Simulation summary

| formula | symmetry | system | theory | remark | isotropic ²⁷Al HFCC [MHz] | b(²⁷Al) = (A∥ − A_iso)/2 [MHz] |
|---|---|---|---|---|---|---|
| aluminum nitride | - | Sc(Al)-V(Al) complex, charge 0, spin 3/2, about Cs symmetry, nucleus: Al with 4 N at 1.86 to 1.89 Å, 3.8 Å from the atom with the most spin, mean of 2 alike | hybrid DFT (HSE06) | the isotropic part lacks core polarization | -7.99 | 0.43 |
| corundum (alumina) | - | point defect Cr(Al), charge +1, spin 1, about C1 symmetry, nucleus: Al with 6 O at 1.83 to 2.02 Å, 2.83 Å from the atom with the most spin | r2SCAN on HSE06 geometries | the isotropic part lacks core polarization | 3.64 | 0.91 |
| beta-Ga2O3 | C2/m | Al on Ga's site next to Li on Ga's site, charge 0, spin 1, on the Ga site with 4 O at a mean 1.84 Å and the Ga site with 6 O at a mean 2.00 Å, about C1 symmetry, nucleus: Al with 6 O at 1.88 to 1.99 Å, part of the defect, 3.65 Å from the atom with the most spin | PBEsol on HSE06 geometries | the isotropic part lacks core polarization | -8.82 | 0.40 |
| HZO | Pc, No. 7 | Al(Hf)-W(Hf) complex, polar orthorhombic phase, Hf and Zr in alternate (001) planes, charge -1, spin 1, about C1 symmetry, nucleus: Al with 6 O at 1.89 to 2.13 Å, part of the defect, 3.72 Å from the atom with the most spin | DD-PBE0 on HSE06 geometries | the isotropic part lacks core polarization | 4.26 | 0.56 |
| zircon-type hafnium silicate | - | Al(Si)-F(O) complex, charge -1, spin 1/2, about Cs symmetry, nucleus: Al with 3 O at 1.70 Å and 1 F at 1.74 Å, part of the defect, 3.84 Å from the atom with the most spin | DD-PBE0 on HSE06 geometries | this charge is never the stable one; the isotropic part lacks core polarization | 0.00 | 0.26 |
| m-zirconia | - | Al(Zr)-Cl(O) complex, charge -1, spin 1/2, on the O site with 3 Zr at a mean 2.09 Å, about C1 symmetry, nucleus: Al with 5 O at 1.82 to 2.03 Å and 1 Cl at 2.33 Å, part of the defect, 4.64 Å from the atom with the most spin | hybrid DFT (HSE06) | the isotropic part lacks core polarization | -0.29 | 0.08 |